With r2SCAN, we obtain for a (0 1 0)-oriented surface of PtNiGe2 (Pmc2_1, orthorhombic) (12.1 Å film) a work function φ of 4.76 eV.
With LDA, we obtain for a (1 1 1)-oriented surface of K2PtCl6-type Rb2TiCl6 (5.9 Å film) an ionization potential of 6.97 eV.